DFT results

At the revPBE level, HfZrGe2O8 [I-4] shows a ΔH_mix relative to HfGeO4 (I41/a) and ZrGeO4 (I41/a) of -0.054 meV atom⁻¹.